Task: estimate the a collision-limit estimate on ωB97M(2)//PBE0-D3(BJ) result for the gas-phase reaction YCp2(OiPr) → YCp2 + OiPr (remark: not checked against measurements).
Answer: log10 of the upper-bound first-order rate constant (s⁻¹) in the high-pressure limit at 200 °C -34.4, log10 of the upper-bound first-order rate constant (s⁻¹) in the high-pressure limit at 300 °C -25.0 and log10 of the upper-bound first-order rate constant (s⁻¹) in the high-pressure limit at 400 °C -18.4

Task: estimate the a collision-limit estimate on PBE0-D3(BJ) result for the gas-phase reaction LaCl3(PMe3) → LaCl3 + PMe3 (remark: not checked against measurements).
Answer: log10 of the upper-bound first-order rate constant (s⁻¹) in the high-pressure limit at 200 °C 4.9, log10 of the upper-bound first-order rate constant (s⁻¹) in the high-pressure limit at 300 °C 7.3 and log10 of the upper-bound first-order rate constant (s⁻¹) in the high-pressure limit at 400 °C 9.0